First-principles data

* cobalt silver telluride CoAgTe$_4$ (P2/m), at 1 gigapascals: HSE06 lowest optical phonon at the zone centre (negative if imaginary) 62.02 cm⁻¹